Simulation summary

the reaction cyclo[C(CHCH)CHCHCHCH]* + O* → cyclo[C(CHC)CHCHCHCH]* + OH* on Mo(110) by harmonic transition-state theory on r2SCAN+rVV10//rev-vdW-DF2 (remark: the same calculation in rev-vdW-DF2 missed its lab check on barriers) -> log10 of the forward rate constant in s⁻¹ at 200 °C, per site at unit coverages -1.0, log10 of the forward rate constant in s⁻¹ at 300 °C, per site at unit coverages 1.4, log10 of the forward rate constant in s⁻¹ at 400 °C, per site at unit coverages 3.2, log10(k_rev/s⁻¹) at 300 °C, per site at unit coverages 9.0
the intrinsic stacking fault on (111) in a random zinc-blende InP0.75As0.25 alloy, without segregation by PBEsol on r2SCAN geometries (remark: the same calculation in r2SCAN missed its lab check) -> SFE 21.1 mJ/m²
bare Ru(0001) surface, reaction Hf(NMe2)4 → C8H23HfN4* + H* (by C-H scission; Hf(NMe2)4 = tetrakis(dimethylamido)hafnium) at a full inhibitor layer of trichloro(propyl)silane (bound by Si(nPr)Cl3 → SiC3H7Cl* + 2 Cl*; 1.3 per nm²), A = 1.57 nm² per cell by optB88-vdW//r2SCAN+rVV10 (remark: not checked against measurements) -> apparent barrier (transition state vs. separated reactants) -1.09 eV, surface reaction barrier starting from the adsorbed state 0.51 eV, transition-state destabilization by the inhibitor (positive if raised), inhibited minus uninhibited surface at their respective best sites 1.64 eV, E(adsorbed products) − E(separated reactants) -1.83 eV
one Ru atom on free-standing monolayer 1H-WS2 with one S vacancy in the upper face, where it lands from above, in a periodic sheet of 80 atoms by HSE06+rVV10 on r2SCAN+rVV10 geometries -> E_HOMO vs. vacuum level on the side with the atom -5.79 eV, lowest unoccupied molecular orbital (LUMO) energy with respect to the vacuum on the atom's side of the sheet -3.74 eV
4H-SiC, C-site O complexed with the C vacancy, 4H polytype, charge -1, spin 1/2, on the hexagonal site of C and the quasi-cubic site of C, about Cs symmetry, nucleus: Si with 3 C at 1.90 to 1.97 Å and 1 Si at 2.42 Å, 2.42 Å from the atom with the most spin, mean of 2 alike by r2SCAN on HSE06 geometries (remark: the isotropic part lacks core polarization) -> ²⁹Si a_iso -93.7 MHz, A_dip(²⁹Si) (A∥ = A_iso + 2A_dip) -10.6 MHz
amorphous In-Ga-Zn oxide (In:Ga:Zn = 3:1:2), O atom (of a hydroxyl; neighbours Zn at 1.99 Å (which has 5 O), In at 2.21 Å (6 O), In at 2.45 Å (6 O); H at 0.967 Å; 0.97 Å from the defect) at interstitial H (charge +1; as a hydroxyl; nearest metals Zn at 2.5 Å, Ga at 2.5 Å, In at 2.6 Å, In at 2.8 Å and In at 2.9 Å), 1 eV broadening, energy scale calibrated to ZnO's measured peak by r2SCAN with a full core hole (remark: not checked against measurements; a learned potential made the glass) -> O K-edge absorption cross section at the 1st of 3 peaks 1.61 Mb, cross section at the 2nd of 3 maxima in the O K-edge NEXAFS 0.82 Mb, maximum cross-section of the 3rd of 3 peaks in the O K-edge absorption spectrum 0.47 Mb
non-crystalline In–Ga–Zn oxide with [In]:[Ga]:[Zn] = 1:2:1, In atom (neighbours O at 2.08, 2.12, 2.12, 2.18 and 2.23 Å; nearest metal Ga at 2.92 Å; 4.0 Å from the defect) at an O vacancy (charge +1; the missing O was bonded to 1 In, 1 Ga and 1 Zn; nearest metals In at 1.9 Å, Zn at 2.0 Å, Ga at 2.6 Å, Ga at 3.7 Å and Ga at 3.9 Å) by HSE06 on r2SCAN geometries (remark: not checked against measurements; a learned potential made the glass; this method's Ga and In couplings were 30 to 70% too small in two measured radicals; the isotropic part lacks core polarization; this form is never the stable one in HSE06) -> ¹¹⁵In hyperfine tensor average (A_xx + A_yy + A_zz)/3 16.9 MHz, smallest-magnitude principal value of the ¹¹⁵In hyperfine tensor 16.2 MHz, middle eigenvalue of the In-115 hyperfine matrix (ordered by magnitude) 16.4 MHz, ¹¹⁵In hyperfine coupling tensor principal component (largest in magnitude) 18.0 MHz
PdGe [Pnma], [001](010) slip, slip between adjacent atomic layers 1.78 Å apart, cell setting with b < a < c by LDA on r2SCAN geometries (remark: not checked against measurements) -> γ_us (normal relaxation only) 1353 mJ/m²
one Cd interstitial in carbon-doped oxide (SiCOH) with one in four bridges being CH2, defect charge +2, E_F at mid-gap, mean over cells (lowest-energy site in each) by PBEsol on r2SCAN geometries (remark: not checked against measurements; the glass is a bond-switching model) -> solution energy relative to bulk Cd 4.23 eV, solution energy relative to an isolated Cd atom 3.03 eV
SnS2 bilayer with antiparallel layers shifting laterally from AbC AcB to AbC BaC stacking order, vertical pressure P_z = 1 GPa, site labels in bottom-up order, uppercase anions by r2SCAN+rVV10 (remark: not checked against measurements) -> line energy of a shear domain wall in the Frenkel-Kontorova model 0.915 eV/nm, energy per unit length of a tensile strain soliton (FK model) 1.488 eV/nm, tensile DW width (FK model) 5.07 nm
monoclinic Ga2O3, Ga-site P, charge +2, at a 4-fold site of Ga, Cs symmetry, local vibrational mode: the 2nd highest of 4 by r²SCAN (remark: its lab check passed, but had no case like this) -> harmonic wavenumber 966 1/cm
sinoite (Si2N2O), Si vacancy, total magnetization (μB): 1 for q = -1, 0 for q = -2, metastable minimum for q = -2 by r²SCAN (remark: one charge is never the lowest (negative U)) -> total mass-weighted distortion ΔQ (-1/-2) 1.51 amu^½ Å, maximum displacement of any atom between the q = -1 and q = -2 geometries 0.15 Å
amorphous In-Ga oxide (In:Ga = 1:2), Ga atom (neighbours O at 1.79, 1.84 and 1.91 Å; nearest metal Ga at 2.85 Å; 1.88 Å from the defect) with the most spin in its sphere at an O vacancy (charge +1; the missing O was bonded to 2 Ga; nearest metals Ga at 1.7 Å, Ga at 1.9 Å, Ga at 2.6 Å, In at 3.3 Å and In at 3.6 Å) by r²SCAN (remark: not checked against measurements; a learned potential made the glass; this method's Ga and In couplings were 30 to 70% too small in two measured radicals; the isotropic part lacks core polarization; this form is never the stable one in HSE06) -> ⁶⁹Ga Fermi-contact hyperfine constant 1144 MHz, ⁶⁹Ga principal hyperfine coupling (smallest in magnitude) 1080 MHz, ⁶⁹Ga hyperfine tensor eigenvalue of second-largest magnitude 1084 MHz, largest-magnitude ⁶⁹Ga A-tensor principal component 1268 MHz
gas-phase reaction CuCl2 → CuCl + Cl by r2SCAN-D4//PBE0-D3(BJ) -> bond dissociation enthalpy, ΔH_298 309.2 kJ mol⁻¹
hydroxylated (-111) face of monoclinic-phase HfO2 bearing 2.3 terminal and 2.3 bridging OH groups per square nanometer, C atom (bonded to 2 H, C and I) of intact adsorbed EtI, coverage 0.76 × 10¹⁴ cm⁻² by PBEsol ΔSCF on r2SCAN+rVV10 geometries (remark: not checked against measurements) -> core-level C 1s binding-energy shift (relative to C bonded to 2 H, C and I in gaseous EtI) -0.91 eV
gaseous MoBr(CO), name: bromo(carbonyl)molybdenum by ωB97M-V//ωB97X-D3(BJ) -> ground-state multiplicity 6